{"compound": "N-on-O substitutional defect near the amorphous HfO2/amorphous InGaZn4O7 heterointerface", "system": "z = 6.7 Å into amorphous InGaZn4O7, with z = 0 at interface 1", "method": "HSE06", "remark": "one site in one model; a metastable level; the glass itself may hold the carrier; includes a wider rearrangement of the stack; an unsure charge correction; its depth differs with its charge; this method missed its lab check", "defect level (+5/+4) above E_V of a-InGaZn4O7 [eV]": 2.00}
{"compound": "C on O's site with added H near the interface of amorphous Al2O3 on amorphous InGaZn4O7", "system": "6.6 Å into the amorphous InGaZn4O7 from interface 1", "method": "HISS", "remark": "one site in one model; one charge is only metastable; the glass itself may hold the carrier; the passivant doesn't stay bonded at the defect; includes a wider rearrangement of the stack; the same calculation in HSE06 missed its lab check", "defect level (+3/+2) above E_V of a-InGaZn4O7 [eV]": 3.81}